First-principles data

DFT-PBEsol gives intergranular diffusion of S along the Σ5 (310)[001] symmetrical tilt boundary in fcc Ag (remark: the same calculation in r2SCAN missed its lab check) an E_seg relative to the most stable bulk Ag site (negative = bound) of -0.59 eV.